DFT results

formula & space group & case & functional & remark & result \\
\hline
Ba2CuZn & R3m & (11-20) surface, 6.7 Å film & r2SCAN+SOC & doubtful: it includes the strain energy of another functional's geometry & γ$_{surf}$ 0.52 J m⁻² \\
cubic In$_2$Ti$_6$O & Fm$\bar{3}$m, No. 225 & (111)-oriented surface, 9.5 Å film & DFT (r2SCAN) & - & WF 4.51 eV \\
monoclinic Mo$_2$W$_3$Ta$_2$ & C2/m, No. 12 & neutral tantalum vacancy defect (Vac$_{Ta}$), 28-atom cell & hybrid DFT (HSE06) & - & density of states within about 0.4 eV of the Fermi energy 0.459 states/eV per atom \\
tetragonal Mg$_4$Ca$_3$Sr & P4/mmm, No. 123 & zirconium atom occupying a calcium lattice site (Zr$_{Ca}$) (site 1 of 3), 8.33% Zr & optB88-vdW & - & density of states within about 0.4 eV of the Fermi energy 0.852 states/eV per atom \\
monoclinic AsSe$_2$ & C2/m, No. 12 & sheet, 5 layers & HSE06+D3 & - & ionization potential (IP) 5.35 eV \\
CePdAl$_{3}$ & I4mm, tetragonal & - & DFT (r2SCAN) & - & heat of formation -0.69 eV/atom \\
PbGe4O9 & C2 & neutral O vacancy (site 5 of 5), 28-atom cell, from the pure elements & DFT (r2SCAN) & - & E$_f$ 3.52 eV \\
monoclinic Sb$_4$S$_2$SeTe$_3$ & Cm, No. 8 & sheet, 1 layer & DFT (LDA) & doubtful & ionization potential (IP) 6.06 eV \\
TiVB2 & Pm & - & PBEsol+DMFT & - & largest long-lived d-shell local moment in the paramagnetic state 0.158 μB; largest instantaneous d-shell moment m$_{inst}$ 1.798 μB; quasiparticle mass renormalization 1.185 \\
beta-InSe & P6$_3$/mmc, No. 194 & cobalt atom occupying a selenium lattice site (Co$_{Se}$), 25% Co & DFT (LDA) & - & calculated energy of the lowest unoccupied state relative to the highest occupied state 0.000 eV \\
tetragonal MoTaN & P4/nmm, No. 129 & (110)-oriented surface, 6.5 Å film & DFT (r2SCAN) & - & density of states within about 0.2 eV of the Fermi energy 0.495 states/eV per atom \\
Sn2SSe3 & Cm & sheet, 2 layers & r2SCAN+D3(BJ) & doubtful & electron affinity χ 5.19 eV \\
tetragonal CdZr & P4/nmm, No. 129 & (110)-oriented surface, 6.5 Å film & v2-sregTM & - & density of states within about 0.2 eV of the Fermi energy 1.362 states/eV per atom \\
tetragonal CrScO$_4$ & I4$_1$/amd, No. 141 & (110)-oriented surface, 9.5 Å film & DFT-PBEsol & - & total magnetic moment per atom 0.17 Bohr magnetons per atom \\
orthorhombic NiPt$_6$Mg$_5$ & Immm, No. 71 & neutral magnesium vacancy defect (Vac$_{Mg}$) (site 3 of 3), 36-atom cell, from the pure elements & r2SCAN+rVV10 & - & E$_f$ 2.80 eV \\
hexagonal WN & P$\bar{6}$m2, No. 187 & lanthanum atom occupying a tungsten lattice site (La$_{W}$), 12.5% La & DFT-PBEsol & - & density of states within about 0.4 eV of the Fermi energy 0.445 states/eV per atom \\